Calculated properties

DFT (r2SCAN) gives H at an interstitial site in cubic magnesium oxide in Fm-3m (in the q = -1 charge state) a Mg Bader charge (mean of 4 atoms, 1.8 Å from defect centre) of 1.67 e, an O Bader charge (mean of 4 atoms, 2.1 Å from defect centre) of -1.66 e, an O Bader charge (mean of 7 atoms, 3.5 Å from defect centre) of -1.67 e and a Mg Bader charge (mean of 4 atoms, 3.5 Å from defect centre) of 1.66 e.